## SrGeTe<sub>2</sub> (R-3m, #166)
GGA-PBEsol results
remark: without LO-TO splitting
highest-frequency Γ mode without LO–TO splitting: 152 cm-1

## antiperovskite Sr<sub>3</sub>SnO (Pm-3m, #221)
MACE-MPA-0 (machine-learned potential) results
mean atomic volume: 27 A^3/atom

## Cu2HfSe3 (P21/m)
GGA-PBEsol results
mean atomic volume: 20 A^3/atom

## ZnO (P63mc)
LDA+U results
mean atomic volume: 10 A^3/atom

## Nb3IrPd2 (P4/mmm)
MS0 results
mean atomic volume: 16 A^3/atom

## Li<sub>2</sub>CuNi<sub>5</sub> (I4/mmm, #139)
PBEsol+SOC results
remark: doubtful: it includes the strain energy of another functional's geometry
energy of mixing ΔE<sub>mix</sub> (reference states: LiCu<sub>3</sub> and LiNi<sub>3</sub>, both in space group Pm-3m): 11.30 meV per atom

## ScTiP<sub>2</sub> (I4<sub>1</sub>/amd, #141)
r²SCAN results
calculated band gap: 0.0 eV

## BaTlSCl (R3m, #160)
optPBE-vdW results
mean atomic volume: 35 A^3/atom